Calculated properties

wurtzite Al0.75Sc0.25N with Zr on 6.25% of the cation sites and compensating vacancies on 2.08% of the cation sites, (0001) film at +2% biaxial strain, one quasi-random Al32Sc12Zr3N48 cell, single domain
functional: DFT (PBEsol)
remark: not checked against measurements
piezoelectric constant e31: -0.70 C/m²
piezoelectric constant e15: -0.10 C/m²
piezoelectric constant e31,f of a clamped film: -4.73 C/m²

Hf$_{0.5}$Zr$_{0.5}$O$_{2}$ in the polar orthorhombic Pca2_1 structure with Y replacing 6.25% and Sc replacing 6.25% of the cations, charge-balanced by vacancies on 3.12% of the O sites, stress-free, one quasi-random Hf14Zr14Y2Sc2O62 cell, single domain, axis 1 the long one and 3 along the polarization as counted from fluorite
functional: HSE06 hybrid DFT
remark: not checked against measurements; the polar phase is strongly distorted
piezoelectric constant e31: 3.33 C/m²
piezoelectric constant e32: -0.84 C/m²
piezoelectric constant e15: 0.13 C/m²
piezoelectric constant e24: 0.83 C/m²